Computed values

* bare Ru(0001), MoO2Cl2 adsorbed on a full inhibitor layer of aniline (bound by aniline → C6H6N* + ½ H2; 1.9 per nm²), 1.57 nm² cell, gas at 10 Pa: transition-state theory on optB88-vdW//r2SCAN+rVV10 (remark: not checked against measurements; with estimated vibrations) log10 of the equilibrium fractional coverage by the intact molecule, ignoring reactions (400 °C) 0.0